compound & system & functional & remark & segregation energy relative to a substitutional site in bulk Cu (negative = favorable segregation) [eV] \\
\hline
Re at the fcc Cu Σ5 (210)[001] symmetric tilt GB & Cu substitutional site, 2.6 Å off the boundary plane, 1 solute/0.86 nm² & r2SCAN & this method missed its lab check & -0.08 \\